According to r2SCAN meta-GGA, NaPd₂Ge₂ (I4/mmm) has an imaginary dielectric function ε_2 (interband only) at 3 eV of 7.0 and an imaginary dielectric function ε_2 (interband only) at 5 eV of 5.4.
According to r2SCAN meta-GGA, SrYNi₂In₄ (Amm2) has an imaginary dielectric function ε_2 (interband only) at 0.5 eV of 60, an imaginary dielectric function ε_2 (interband only) at 0.75 eV of 38, an imaginary dielectric function ε_2 (interband only) at 1 eV of 29, an imaginary dielectric function ε_2 (interband only) at 1.25 eV of 21, an imaginary dielectric function ε_2 (interband only) at 1.5 eV of 20 and an imaginary dielectric function ε_2 (interband only) at 2 eV of 18.
According to r2SCAN meta-GGA, A15 Zr3Sn (Pm-3n) has an imaginary dielectric function ε_2 (interband only) at 3 eV of 13 and an imaginary dielectric function ε_2 (interband only) at 5 eV of 8.8.
According to r2SCAN meta-GGA, CaCdPb (P6̄2m) has an imaginary dielectric function ε_2 (interband only) at 3 eV of 17 and an imaginary dielectric function ε_2 (interband only) at 5 eV of 4.4.
According to r2SCAN meta-GGA, SrPd₂Pt (R3̄m) has an imaginary dielectric function ε_2 (interband only) at 0.5 eV of 46, an imaginary dielectric function ε_2 (interband only) at 0.75 eV of 43, an imaginary dielectric function ε_2 (interband only) at 1 eV of 46, an imaginary dielectric function ε_2 (interband only) at 1.25 eV of 40, an imaginary dielectric function ε_2 (interband only) at 1.5 eV of 26 and an imaginary dielectric function ε_2 (interband only) at 2 eV of 20.
According to r2SCAN meta-GGA, Sr₂MgGa₂ (C2/m) has an imaginary dielectric function ε_2 (interband only) at 3 eV of 9.7 and an imaginary dielectric function ε_2 (interband only) at 5 eV of 4.4.
According to r2SCAN meta-GGA, La₅PdAg₄ (P4/mmm) has an imaginary dielectric function ε_2 (interband only) at 0.5 eV of 45, an imaginary dielectric function ε_2 (interband only) at 0.75 eV of 25, an imaginary dielectric function ε_2 (interband only) at 1 eV of 19, an imaginary dielectric function ε_2 (interband only) at 1.25 eV of 15, an imaginary dielectric function ε_2 (interband only) at 1.5 eV of 14 and an imaginary dielectric function ε_2 (interband only) at 2 eV of 11.
At the r2SCAN meta-GGA level, ScZrZnAl (P4mm) shows an imaginary dielectric function ε_2 (interband only) at 3 eV of 15 and an imaginary dielectric function ε_2 (interband only) at 5 eV of 5.5.
At the r2SCAN meta-GGA level, SrCa₄Ir (Immm) shows an imaginary dielectric function ε_2 (interband only) at 0.5 eV of 73, an imaginary dielectric function ε_2 (interband only) at 0.75 eV of 33, an imaginary dielectric function ε_2 (interband only) at 1 eV of 18, an imaginary dielectric function ε_2 (interband only) at 1.25 eV of 11, an imaginary dielectric function ε_2 (interband only) at 1.5 eV of 9.0 and an imaginary dielectric function ε_2 (interband only) at 2 eV of 5.8.
At the r2SCAN meta-GGA level, Pt5ZnAl2 (Cmmm) shows an imaginary dielectric function ε_2 (interband only) at 3 eV of 17 and an imaginary dielectric function ε_2 (interband only) at 5 eV of 7.5.
At the r2SCAN meta-GGA level, La₂CuZn₃ (Pmm2) shows an imaginary dielectric function ε_2 (interband only) at 3 eV of 6.5 and an imaginary dielectric function ε_2 (interband only) at 5 eV of 7.3.
At the r2SCAN meta-GGA level, Sc₃AuN (Pm3̄m) shows an imaginary dielectric function ε_2 (interband only) at 3 eV of 5.4 and an imaginary dielectric function ε_2 (interband only) at 5 eV of 8.4.
At the r2SCAN meta-GGA level, Pd₈Ge₂Bi (C2/m) shows an imaginary dielectric function ε_2 (interband only) at 0.5 eV of 74, an imaginary dielectric function ε_2 (interband only) at 0.75 eV of 40, an imaginary dielectric function ε_2 (interband only) at 1 eV of 30, an imaginary dielectric function ε_2 (interband only) at 1.25 eV of 23, an imaginary dielectric function ε_2 (interband only) at 1.5 eV of 22 and an imaginary dielectric function ε_2 (interband only) at 2 eV of 17.
At the r2SCAN meta-GGA level, TiRu4Sn3 (I4/mmm) shows an imaginary dielectric function ε_2 (interband only) at 3 eV of 25 and an imaginary dielectric function ε_2 (interband only) at 5 eV of 11.
At the r2SCAN meta-GGA level, LiHfAu (P4/nmm) shows an imaginary dielectric function ε_2 (interband only) at 3 eV of 16 and an imaginary dielectric function ε_2 (interband only) at 5 eV of 5.0.
At the r2SCAN meta-GGA level, BaPdCu (P6̄m2) shows an imaginary dielectric function ε_2 (interband only) at 0.5 eV of 2.5, an imaginary dielectric function ε_2 (interband only) at 0.75 eV of 8.4, an imaginary dielectric function ε_2 (interband only) at 1 eV of 12, an imaginary dielectric function ε_2 (interband only) at 1.25 eV of 13, an imaginary dielectric function ε_2 (interband only) at 1.5 eV of 11 and an imaginary dielectric function ε_2 (interband only) at 2 eV of 12.
According to r2SCAN meta-GGA, Ta₅W (P4/mmm) has an imaginary dielectric function ε_2 (interband only) at 0.5 eV of 84, an imaginary dielectric function ε_2 (interband only) at 0.75 eV of 30, an imaginary dielectric function ε_2 (interband only) at 1 eV of 12, an imaginary dielectric function ε_2 (interband only) at 1.25 eV of 7.7, an imaginary dielectric function ε_2 (interband only) at 1.5 eV of 8.3 and an imaginary dielectric function ε_2 (interband only) at 2 eV of 12.
At the r2SCAN meta-GGA level, NiAu₃Zn (Cmcm) shows an imaginary dielectric function ε_2 (interband only) at 0.5 eV of 30, an imaginary dielectric function ε_2 (interband only) at 0.75 eV of 17, an imaginary dielectric function ε_2 (interband only) at 1 eV of 19, an imaginary dielectric function ε_2 (interband only) at 1.25 eV of 21, an imaginary dielectric function ε_2 (interband only) at 1.5 eV of 19 and an imaginary dielectric function ε_2 (interband only) at 2 eV of 17.
At the r²SCAN+rVV10 level, La3CuN (P4/mbm) shows an imaginary dielectric function ε_2 (interband only) at 3 eV of 8.0 and an imaginary dielectric function ε_2 (interband only) at 5 eV of 6.0.
According to r²SCAN+rVV10, BaBi5 (Immm) has an imaginary dielectric function ε_2 (interband only) at 0.5 eV of 99, an imaginary dielectric function ε_2 (interband only) at 0.75 eV of 60, an imaginary dielectric function ε_2 (interband only) at 1 eV of 45, an imaginary dielectric function ε_2 (interband only) at 1.25 eV of 35, an imaginary dielectric function ε_2 (interband only) at 1.5 eV of 24 and an imaginary dielectric function ε_2 (interband only) at 2 eV of 19.
According to r2SCAN meta-GGA, DyCo₂Si₂ (I4/mmm) has an imaginary dielectric function ε_2 (interband only) at 0.5 eV of 47, an imaginary dielectric function ε_2 (interband only) at 0.75 eV of 46, an imaginary dielectric function ε_2 (interband only) at 1 eV of 28, an imaginary dielectric function ε_2 (interband only) at 1.25 eV of 21, an imaginary dielectric function ε_2 (interband only) at 1.5 eV of 17 and an imaginary dielectric function ε_2 (interband only) at 2 eV of 13.
According to r2SCAN meta-GGA, BaPt₂Ga₅ (Immm) has an imaginary dielectric function ε_2 (interband only) at 3 eV of 11 and an imaginary dielectric function ε_2 (interband only) at 5 eV of 7.3.
According to r2SCAN meta-GGA, Li4Pd3Si (R32) has an imaginary dielectric function ε_2 (interband only) at 0.5 eV of 67, an imaginary dielectric function ε_2 (interband only) at 0.75 eV of 55, an imaginary dielectric function ε_2 (interband only) at 1 eV of 32, an imaginary dielectric function ε_2 (interband only) at 1.25 eV of 23, an imaginary dielectric function ε_2 (interband only) at 1.5 eV of 16 and an imaginary dielectric function ε_2 (interband only) at 2 eV of 13.
According to r2SCAN meta-GGA, La₂RhAgC (P4/mmm) has an imaginary dielectric function ε_2 (interband only) at 3 eV of 6.2 and an imaginary dielectric function ε_2 (interband only) at 5 eV of 6.0.